Q: What does r²SCAN give for a (0 1 0)-oriented Ce1 Pt1 surface in Cmcm (terminated by Ce over Pt)?
A: The work function Φ is 2.58 eV.

Task: estimate the r²SCAN result for a (1 1 0)-oriented Ag2 Mn3 O12 V3 surface in C2/c (terminated by O over O, MnO2 and V).
Answer: work function Φ 5.71 eV

Q: What does r²SCAN give for a (0 0 1)-oriented SRO surface in I4/mcm (terminated by SrO over RuO2)?
A: The work function Φ is 2.11 eV.
Experimentally, SrRuO3 (perovskite, Pnma) has a work function of 5.2 eV.

Task: estimate the r²SCAN result for a (3 1 -1)-oriented Co3 In2 O8 surface in C2/m (terminated by 2 O over Co).
Answer: work function Φ 5.90 eV